{"formula": "hexagonal Gd2O3", "xc": "r²SCAN", "magnetic moment [μ_B/atom]": 0.00}
{"formula": "Cu4Sc5Zr10N20", "sg": "C2/m", "xc": "r²SCAN", "remark": "the magnetic order is undecided", "magnetic moment [μ_B/atom]": 0.02}
{"formula": "cubic Ta2MgN4", "sg": "Fd-3m, No. 227", "xc": "r²SCAN", "magnetic moment [μ_B/atom]": 0.00}
{"formula": "trigonal In2PtK4", "sg": "P-3m1, No. 164", "xc": "r2SCAN+rVV10", "magnetic moment [μ_B/atom]": 0.00}
{"formula": "monoclinic Nb8Ca3CsO16", "sg": "P2/c, No. 13", "xc": "r²SCAN", "magnetic moment [μ_B/atom]": 0.00}
{"formula": "cubic MgTm6S8", "sg": "Fm-3m, No. 225", "xc": "r²SCAN", "remark": "4f moments left out", "magnetic moment [μ_B/atom]": 0.00}
{"formula": "CrMnB8", "sg": "P21212", "xc": "r²SCAN", "magnetic moment [μ_B/atom]": 0.00}
{"formula": "tetragonal CdSr4Cl10", "sg": "I4/m, No. 87", "xc": "r2SCAN+rVV10", "magnetic moment [μ_B/atom]": 0.00}
{"formula": "tetragonal BaCeO4", "sg": "P42/mmc, No. 131", "xc": "r²SCAN", "magnetic moment [μ_B/atom]": 0.00}
{"formula": "triclinic YLuGd2Si2O10", "sg": "P-1, No. 2", "xc": "r²SCAN", "remark": "the magnetic order is undecided", "magnetic moment [μ_B/atom]": 0.00}
{"formula": "pyrochlore Sn2La2O7", "xc": "HSE", "magnetic moment [μ_B/atom]": 0.00}
{"formula": "rhombohedral LuTlO2", "sg": "R-3m, No. 166", "xc": "r2SCAN+rVV10", "magnetic moment [μ_B/atom]": 0.00}
{"formula": "CsSr3Zn3Si20", "sg": "P42/mmc", "xc": "r²SCAN", "magnetic moment [μ_B/atom]": 0.00}
{"formula": "trigonal Ta7N9", "sg": "P321, No. 150", "xc": "r²SCAN", "magnetic moment [μ_B/atom]": 0.00}
{"formula": "hexagonal Ta3C2N", "sg": "P63/mmc, No. 194", "xc": "r²SCAN", "magnetic moment [μ_B/atom]": 0.00}
{"formula": "orthorhombic VNi24Mg11O36", "sg": "Cmmm, No. 65", "xc": "r2SCANh", "remark": "the magnetic order is undecided", "magnetic moment [μ_B/atom]": 0.04}